OH-terminated α-cristobalite SiO2(101) with 4.9 single Si-OH groups per nm², band of the Si-O stretch of OH bonded to Si (one mode per cell) at the reacting site after the step O-SiMe3* + MgCp2 → O-Mg(C5H5)* + Si(C5H5)Me3 (earlier: SiMe3(NMe2) binds at O-H and loses NMe2 as HNMe2), 1.6 nm² surface cell / rev-vdW-DF2 (remark: the product may have lower forms) / mean bond length ⟨r⟩ of the stretching bonds 1.643 Å